Ni1 P1 Y1 (P63/mmc)
functional: DFT (r2SCAN)
K0: 132 GPa

In1 Pa2 Pt2 (P4/mbm)
functional: DFT (r2SCAN)
K0: 150 GPa

Ni1 Pt3 Si2 (P-62m)
functional: DFT (r2SCAN)
K0: 227 GPa

Cs1 F5 Pd1 (P-1)
functional: r2SCAN+rVV10
K0: 25 GPa

Co1 Si1 Ta1 (Pnma)
functional: DFT (PBE)
K0: 234 GPa

Cd1 Sc2 Se4 (P-3m1), without spin polarization
functional: r2SCAN+rVV10
K0: 46 GPa

Be1 Pb1 Sc3 (Pm-3m)
functional: DFT (r2SCAN)
K0: 61 GPa

Cr1 P1 Sc1 (Pnma), without spin polarization
functional: DFT (r2SCAN)
K0: 146 GPa

Al1 Si2 Yb2 (Immm)
functional: DFT (r2SCAN)
K0: 75 GPa

Be11 C4 N2 (R-3m)
functional: r2SCAN+rVV10
K0: 197 GPa

WPt2Zn (P4/mmm)
functional: DFT (r2SCAN)
K0: 236 GPa

I1 N1 Sr2 (R-3m)
functional: DFT (r2SCAN)
K0: 46 GPa

Ca6PtPbN2 (Fm-3m)
functional: DFT (r2SCAN)
K0: 62 GPa

B4 Eu1 Nb1 (Cmmm)
functional: DFT (r2SCAN)
K0: 182 GPa

Cu2 O3 (P21/m)
functional: r2SCAN+rVV10
K0: 97 GPa

Mn11 O24 Si1 (Cmmm)
functional: r2SCAN+U
K0: 253 GPa

K2 O8 Rb1 Sm1 V2 (P-3m1)
functional: r2SCAN+rVV10
K0: 51 GPa

HfNiAl (P-62m)
functional: DFT (r2SCAN)
K0: 158 GPa

B2 Be2 Ta1 (I4/mmm)
functional: DFT (r2SCAN)
K0: 230 GPa

Cu1 Pd2 Zn1 (P4/mmm), without spin polarization
functional: DFT (r2SCAN)
K0: 169 GPa

Ba1 Pb1 Sr1 (Pnma)
functional: r2SCAN+rVV10
K0: 25 GPa

B6 Cr2 Eu1 (Immm)
functional: DFT (PBE)
K0: 220 GPa

2H-SiC
functional: DFT (r2SCAN)
K0: 228 GPa
expt.: SiC (cubic, F-43m): bulk modulus 225 GPa

LiInO2 (I41/amd)
functional: DFT (r2SCAN)
K0: 108 GPa

In1 Pd2 Sm1 (Fm-3m)
functional: DFT (PBE)
K0: 97 GPa

Mo2 Na1 O4 (P-1)
functional: r2SCAN+rVV10
K0: 109 GPa

Au1 Ge1 Sc1 (P-62m)
functional: DFT (r2SCAN)
K0: 117 GPa

orthorhombic Sb2S3
functional: DFT (r2SCAN)
K0: 21 GPa
expt.: bulk modulus 26.9 GPa

B2 TiRe
functional: DFT (r2SCAN)
K0: 241 GPa

Be3 Fe1 (Pm-3m)
functional: DFT (r2SCAN)
K0: 154 GPa

orthorhombic perovskite ErAlO3
functional: DFT (PBE)
K0: 196 GPa

Bi1 Hf6 Ir1 Pb1 (P-6)
functional: DFT (r2SCAN)
K0: 125 GPa